Calculated properties

Formula; System; Theory; Remark; Change in the electrostatic potential step (vacuum above minus below) [mV]; Switchable 2D polarization (half the magnitude of the change in the vertical dipole per area) [pC/m]
bilayer of ZrSSe (S-Zr-Se from the bottom) on GaSe sliding from AbbA BcA to AbbA CaB stacking; site letters run upward, cations lowercase and anions uppercase, layers constrained to equal in-plane lattice constants; HSE06-D3(BJ) on r²SCAN+rVV10 geometries; not checked against measurements; 23.4; 0.103